Calculated properties

Mo1 O12 Re2 W1 [P4mm, tetragonal] / DFT (r2SCAN) (remark: doubtful: it includes the strain energy of another functional's geometry) / energy of mixing ΔE_mix (reference states: W₃MoO₁₂ and Re₃MoO₁₂, both in space group P4mm): 10.10 meV per atom